DFT results

compound; symmetry; case; theory; remark; result
Fe5Ir4; #139; -; DFT-PBEsol; not the ground state; bulk elastic modulus 239 GPa
PtTe; R-3m; Ir substituting for Pt, 1 in 14; optB88-vdW; -; average DOS within approximately ±0.4 eV of the Fermi level 0.479 states/eV per atom
SnS2; #166; 2D sheet, number of layers: 3; rVV10; -; hole effective mass (harmonic mean over directions) 1.722 m_e
MnFe4CoNi2; #10; neutral Mn-on-Co antisite defect (Mn_Co), calculated in a cell of 32 atoms; DFT-HSE06; -; highest spin moment of any atom 3.652 Bohr magnetons
YWN2; #62; (0 0 1)-oriented surface, film 5.2 angstroms in thickness; DFT-r2SCAN; -; γ_surf 2.62 J/m²
Pd8SnAs2; #2; (1 0 0)-oriented surface, film 13.4 angstroms in thickness; DFT-HSE06; -; computed electronic band gap 0.00 eV
CuNbO3; #148; -; AM05; -; average electron effective mass 2.38 m_e
SnBiSe3; #11; (0 1 0)-oriented surface, film 8.1 angstroms in thickness; DFT-PBEsol; -; E_vac − E_CBM 4.28 eV